DFT results

Crystal; Theory; First-order pressure coefficient of the electronic gap [meV/GPa]; Theoretical band-gap deformation potential dE_g/d ln V [eV]; Theoretical volume deformation potential of the minimum direct band gap [eV]; d ln μ/d ln V of the magnetic moment μ; Inverse volume compressibility [GPa]; experiment
calcite-type NiCO3; r²SCAN+U; 17.0; -2.37; -2.74; 0.04; 139; bulk modulus = 131 GPa